According to DFT-HSE06, BaTl2W2O8 (R-3m, #166) (remark: doubtful: two programs disagree under PBEsol) has a formation enthalpy of -2.1 eV per atom. According to DFT-r2SCAN, Ca4CuNi (Pmn21, #31) has a formation enthalpy of -0.1 eV per atom.